At the PET-OMat-S (machine-learned potential) level, TiCoGe (space group P-62m) (-3.6% uniaxial strain along [11-20], other dimensions held) shows an energy relative to the unstrained cell of 15.48 meV/atom and a uniaxial stress, positive in tension of -10.36 GPa. According to vdW-DF-C09, zinc-blende ZnSe (space group F-43m) (+3.38% shear strain between [110] and [001]) has an energy relative to the unstrained cell of 2.776 meV/atom and a shear stress of 1.119 GPa. According to r2SCAN meta-GGA, Sr2P2O7 (space group C2/m) (+2.25% shear strain between [001] and [010]) (remark: without LO-TO splitting) has a highest zone-center phonon of 1103 cm⁻¹. At the r2SCAN meta-GGA level, HfZrV10 (space group C2/m) (+1.6% biaxial strain in the (001) plane) (remark: doubtful) shows an energy relative to the unstrained cell of 3.163 meV/atom.